First-principles data

Q: What does DFT (PBE) give for L12 U3Si(111)?
A: The work function φ is 3.39 eV.